[GGA-PBE] ordered Ga0.5Al0.5P (P3m1), (11-20)-oriented surface, thickness t = 3.9 Å: electron affinity (EA) = 3.77 eV
[r²SCAN] orthorhombic TlI, two-dimensional crystal, number of layers: 2: electron affinity (EA) = 2.57 eV [expt.: TlI (Cmcm): electron affinity 3 eV]